First-principles data

H interstitial in amorphous In-Si-O (In:Si = 14:1) | HSE06 hybrid DFT (remark: a learned potential made the glass; probably too shallow; leaves out levels buried in the valence band) | standard deviation over sites of the occupied Kohn-Sham level of H, charge -1: 0.19 eV
interstitial H in amorphous In-Mg-Zn-O with an In:Mg:Zn atomic ratio of 3:1:2 | HISS (remark: a learned potential made the glass; leaves out levels buried in the valence band) | standard deviation over sites of the occupied Kohn-Sham level of H, charge -1: 0.15 eV
H interstitial in amorphous In-Al-O (In:Al = 2:1) | DD-PBE0 (remark: a learned potential made the glass; leaves out levels buried in the valence band) | standard deviation over sites of the occupied Kohn-Sham level of H, charge -1: 0.21 eV
interstitial H in amorphous Al-Sn-Zn-O with an Al:Sn:Zn atomic ratio of 1:2:4 | HISS (remark: a learned potential made the glass; leaves out levels buried in the valence band) | standard deviation over sites of the occupied Kohn-Sham level of H, charge -1: 0.35 eV
interstitial H in amorphous In-Sn-Zn-O with an In:Sn:Zn atomic ratio of 1:1:1 | DD-PBE0 (remark: a learned potential made the glass; leaves out levels buried in the valence band) | standard deviation over sites of the occupied Kohn-Sham level of H, charge -1: 0.20 eV